Computed values

| Compound | Symmetry | System | Functional | Result |
|---|---|---|---|---|
| NiPS3 | C2/m | - | rVV10 | volume 18.8 Å^3/atom |
| ordered Hf0.25Ti0.75Si2 | C222 | -1.2% (001) biaxial strain | PBE | mean density of states in a window of roughly ±0.4 eV centred on EF 0.345 states/eV per atom; strain energy per atom 5.920 meV atom⁻¹; half-trace of the in-plane stress tensor (compression negative) -5.331 GPa |